At the r²SCAN+rVV10 level, Mg3Zn2Te5 (I-4m2) (on the lattice of Cd3Zn2Te5) shows a calculated smallest valence-to-conduction band gap at the same k-point of 2.171 eV.